Simulation summary

1. Ti2SnP [R3m]: r²SCAN 3p orbital population per P atom (occupied states) 3.8, DOS-weighted average of E − EF over occupied P 3p states -4.29 eV
2. Tl2SrUBr8 [P-1]: r²SCAN+U calculated smallest valence-to-conduction band separation at the same k-point 1.75 eV, calculated band gap with SOC 1.53 eV
3. Ca2Ir3As4 [Fmmm]: r²SCAN interband part of Im ε(ω) at a photon energy of 0.5 eV 12, interband part of Im ε(ω) at a photon energy of 0.75 eV 7.4, interband part of Im ε(ω) at a photon energy of 1 eV 13, interband part of Im ε(ω) at a photon energy of 1.25 eV 11, interband part of Im ε(ω) at a photon energy of 1.5 eV 13, interband part of Im ε(ω) at a photon energy of 2 eV 17
4. CaCuIn [P-62m]: r²SCAN 3d orbital population per Cu atom (occupied states) 9.8, DOS-weighted average of E − EF over occupied Cu 3d states -3.04 eV, 5s orbital population per In atom (occupied states) 1.4, DOS-weighted average of E − EF over occupied In 5s states -5.43 eV, 5p orbital population per In atom (occupied states) 2.8, DOS-weighted average of E − EF over occupied In 5p states -2.28 eV